DFT results

r²SCAN+rVV10 predicts that sellaite (magnesium fluoride) has a net magnetic moment of 0.00 μB/atom.